- the gas-phase dissociative electron attachment e⁻ + SnMe(OMe)3 → SnMe(OMe)2 + OCH3⁻: PBE0-D3(BJ)//ωB97X-D3(BJ) (remark: not checked against measurements) thermodynamic energy threshold E_thr at 0 K 1.68 eV
- gas-phase dissociative ionization e⁻ + GaH2(NEt2) → GaH2 + NEt2⁺ (rearranged) + 2 e⁻: B2GP-PLYP-D3(BJ)//ωB97X-D3(BJ) (remark: not checked against measurements) thermodynamic energy threshold E_thr at 0 K 8.55 eV
- reaction WO2H(g) + e⁻ → W(O)H⁺(g) + O⁻(g) + e⁻: CCSD(T)//ωB97X-D3(BJ) (remark: not checked against measurements; some of this molecule's thresholds have a large triples correction) thermodynamic energy threshold E_thr at 0 K 13.79 eV
- the gas-phase dissociative ionization e⁻ + In(SH)2 → In(SH) + SH⁺ + 2 e⁻: CCSD(T)//ωB97X-D3(BJ) (remark: not checked against measurements) thermodynamic energy threshold E_thr at 0 K 11.67 eV
- the gas-phase dissociative ionization e⁻ + EtCHO → CH2CH2CHO⁺ (much stretched) + H + 2 e⁻, parent molecule: propanal: PBE0-D3(BJ)//ωB97X-D3(BJ) (remark: DFT may falsely share the charge between the ion's pieces) thermodynamic energy threshold E_thr at 0 K 12.40 eV
- gas-phase dissociative electron attachment e⁻ + TiCp(OH)3 → TiCp(OH)2 + OH⁻: PBE0-D3(BJ)//ωB97X-D3(BJ) (remark: not checked against measurements) thermodynamic energy threshold E_thr at 0 K 2.28 eV
- gas-phase dissociative electron attachment e⁻ + GaF3(OMe2) → GaF2(OMe2)⁻ (as loosely held pieces) + F: B2GP-PLYP-D3(BJ)//ωB97X-D3(BJ) (remark: not checked against measurements) thermodynamic energy threshold E_thr at 0 K 3.33 eV
- gas-phase dissociative ionization e⁻ + SeH(NHMe) → Se(NHMe)⁺ + H + 2 e⁻: ωB97M-V//ωB97X-D3(BJ) (remark: not checked against measurements) thermodynamic energy threshold E_thr at 0 K 10.83 eV
- gas-phase dissociative electron attachment e⁻ + Zr(NMe2)3 → Zr(NMe2)2⁻ + NMe2: r2SCAN-D4//ωB97X-D3(BJ) (remark: not checked against measurements) thermodynamic energy threshold E_thr at 0 K 3.40 eV
- gas-phase dissociative ionization e⁻ + Zr(MeCp)2(OMe) → Zr(MeCp)(OMe)⁺ + MeCp + 2 e⁻: ωB97M-V//ωB97X-D3(BJ) (remark: not checked against measurements) thermodynamic energy threshold E_thr at 0 K 9.97 eV
- gas-phase dissociative electron attachment e⁻ + MoCpMe(CO) → MoMe(CO)⁻ + Cp: ωB97M-V//ωB97X-D3(BJ) (remark: not checked against measurements; a ground state's spin is unsure) thermodynamic energy threshold E_thr at 0 K 3.09 eV
- gas-phase dissociative electron attachment e⁻ + GaCl(NEtMe) → Ga(NEtMe) + Cl⁻: ωB97M-V//ωB97X-D3(BJ) (remark: not checked against measurements) thermodynamic energy threshold E_thr at 0 K -1.15 eV
- the gas-phase dissociative electron attachment e⁻ + Al(PH3) → Al⁻ + PH3: r2SCAN-D4//ωB97X-D3(BJ) (remark: not checked against measurements) thermodynamic energy threshold E_thr at 0 K -0.13 eV
- the gas-phase dissociative ionization e⁻ + TeH(SiMe3) → Te(SiMe3)⁺ + H + 2 e⁻: r2SCAN-D4//ωB97X-D3(BJ) (remark: not checked against measurements) thermodynamic energy threshold E_thr at 0 K 10.58 eV
- the gas-phase dissociative ionization e⁻ + HfF(OH)3 → Hf(OH)3⁺ + F + 2 e⁻: ωB97M-V//ωB97X-D3(BJ) (remark: not checked against measurements) thermodynamic energy threshold E_thr at 0 K 13.32 eV
- SnF2⁺ + OH⁻ channel in the electron-impact ion-pair dissociation of gas-phase SnF2(OH): ωB97M-V//ωB97X-D3(BJ) (remark: not checked against measurements) thermodynamic energy threshold E_thr at 0 K 10.92 eV
- gas-phase ion-pair formation e⁻ + MoMeCl5 → MoCl5⁻ + CH3⁺ + e⁻: B2GP-PLYP-D3(BJ)//ωB97X-D3(BJ) (remark: not checked against measurements) thermodynamic energy threshold E_thr at 0 K 6.40 eV
- gas-phase dissociative electron attachment e⁻ + WO2H(OiPr) → W(O)H(OiPr) + O⁻: r2SCAN-D4//ωB97X-D3(BJ) (remark: not checked against measurements) thermodynamic energy threshold E_thr at 0 K 6.15 eV
- dissociative electron capture by gaseous CrOCl to give CrCl⁻ and atomic oxygen: B2GP-PLYP-D3(BJ)//ωB97X-D3(BJ) (remark: not checked against measurements; spin-contaminated; a ground state's spin is unsure) thermodynamic energy threshold E_thr at 0 K 3.49 eV
- reaction SnH3(CF3)(g) + e⁻ → SnH2(CF3)⁺(g) + H⁻(g) + e⁻: r2SCAN-D4//ωB97X-D3(BJ) (remark: not checked against measurements) thermodynamic energy threshold E_thr at 0 K 10.51 eV
- the gas-phase dissociative ionization e⁻ + SnCl2(OH)2 → SnCl2(OH)⁺ + OH + 2 e⁻: PBE0-D3(BJ)//ωB97X-D3(BJ) (remark: not checked against measurements) thermodynamic energy threshold E_thr at 0 K 12.00 eV
- electron-induced dipolar dissociation (DD) of an isolated Sc(NH2) molecule into Sc⁺ and [NH2]⁻: ωB97M-V//ωB97X-D3(BJ) (remark: not checked against measurements) thermodynamic energy threshold E_thr at 0 K 9.38 eV
- gas-phase DI channel e⁻ + GeClI2 → 2e⁻ + GeI2⁺ + Cl: PBE0-D3(BJ)//ωB97X-D3(BJ) (remark: not checked against measurements) thermodynamic energy threshold E_thr at 0 K 11.15 eV
- process BH(OH2)(g) + e⁻ → B(OH2)(g) + H⁺(g) + 2e⁻: r2SCAN-D4//ωB97X-D3(BJ) (remark: not checked against measurements; a structure keeps a stray imaginary mode; the neutral has a lower form) thermodynamic energy threshold E_thr at 0 K 17.06 eV